Formula & Symmetry & Case & expt. & Method & Work function Φ [eV] \\
\hline
diplatinum silicide(11-21) surface & P-62m & Si-terminated, with Pt beneath & Pt2Si (I4/mmm): work function = 5.6 eV & r2SCAN meta-GGA & 5.29 \\
manganese metal(111) surface & P4132 & Mn-terminated, with 3 Mn beneath & Mn (α, I-43m): work function = 3.83 eV & r2SCAN meta-GGA & 4.02 \\
antiperovskite Ni3CdN(100) surface & - & Ni2N-terminated, with NiCd beneath & - & r2SCAN meta-GGA & 4.95 \\
La2Sb & I4/mmm & (001) surface, ending in La over Sb & - & r²SCAN+rVV10 & 2.40 \\
Fe2MnAl & I4mm & (101) surface, ending in half a plane of Fe over Al & - & r2SCAN meta-GGA & 4.19 \\
HoPdIn(10-10) surface & P-62m & In-terminated, with Pd beneath & - & r2SCAN meta-GGA & 4.25 \\
Mg4Ni(310) surface & I4/m & Mg-terminated, with Mg and Ni beneath & - & r2SCAN meta-GGA & 3.83 \\
η-TiNi3(10-10) surface & - & TiNi-terminated, with 4 Ni beneath & - & r2SCAN meta-GGA & 4.47 \\
PtSe & P42/mmc & (101) surface, ending in Se over 2 Pt & - & r2SCAN meta-GGA & 5.38 \\
La6NiGa2(0001) surface & P-62m & La3Ni-terminated, with La3Ga2 beneath & - & r2SCAN meta-GGA & 2.51 \\
Ho2Cu2In & P4/mbm & (110) surface, ending in half a plane of In over Ho & - & r2SCAN meta-GGA & 3.90 \\
YRh2B2C(101) surface & I4/mmm & Y-terminated, with Rh beneath & - & r2SCAN meta-GGA & 3.21 \\
SrMo6Se4S4 & P1 & (001) surface, ending in half a plane of Sr over Se and MoSeS & - & r2SCAN meta-GGA & 4.05 \\
A15 V3As & Pm-3n & (211) surface, ending in V over VAs & - & r2SCAN meta-GGA & 3.91 \\
Sc6Bi5Te(010) surface & C2/m & Sc2Bi2-terminated, with Sc2Bi2 beneath & - & r²SCAN+rVV10 & 3.97 \\
Fe8N(001) surface & I4/mmm & Fe4N-terminated, with Fe beneath & - & r2SCAN meta-GGA & 4.10 \\
Co7Al12(010) surface & P-1 & terminated by a half-occupied layer of CoAl2, with CoAl beneath & - & r2SCAN meta-GGA & 4.51 \\
La3Sn(110) surface & Pm-3m & LaSn-terminated, with 2 La beneath & - & r2SCAN meta-GGA & 3.17 \\
BiIn2S4(110) surface & Imma & terminated by a half-occupied layer of S, with In beneath & - & r²SCAN+rVV10 & 4.24 \\
Li2RhAl(100) surface & F-43m & terminated by a half-occupied layer of LiAl, with LiRh beneath & - & r2SCAN meta-GGA & 3.31 \\
Sc5SiTe4(100) surface & I4/m & ScTe-terminated, with ScSi beneath & - & r2SCAN meta-GGA & 3.47 \\
RuPS & P21/c & (100) surface, ending in S over Ru & - & r2SCAN meta-GGA & 4.89 \\
Y4IrTe2Se & P2/m & (10-1) surface, ending in Y over TeSe & - & r²SCAN+rVV10 & 2.89 \\
Ba2RhO4(101) surface & I4/mmm & terminated by a half-occupied layer of Ba, with O beneath & - & r2SCAN meta-GGA & 2.11 \\